When aqueous HO2⁻ oxidation of the Si–Ge bond in SiGe below its native oxide (modeled by the cluster Si(OSiH3)3-GeH3) (reactants plus 3 explicit H2O, etchant conc. 1 M, multistep oxidative route) is calculated with PBE0-D3(BJ)/SMD//B3LYP-D4 (remark: this method missed its lab check; ωB97M-V's barriers for Ge and SiGe are far above those from measured etch rates), the largest free energy barrier at 25 °C measured from the reactants or any preceding minimum is 37.0 kJ mol⁻¹ and the common logarithm of the transition-state theory (TST) rate per bond per second in 1 molar etchant at 25 °C is 6.3.
We ran LC-ωPBE-D3(BJ)/SMD//B3LYP-D4 on the wet-etch step in which aqueous HF2⁻ breaks the Si-H bond of the silicon model cluster Si(SiH3)F2-H (with 3 extra explicit water molecules and 1 M etchant, via an associative route) (remark: this method missed its lab check) and found that its largest free energy barrier at 25 °C measured from the reactants or any preceding minimum is 41.0 kJ mol⁻¹ and its common logarithm of the transition-state theory (TST) rate per bond per second in 1 molar etchant at 25 °C is 5.6.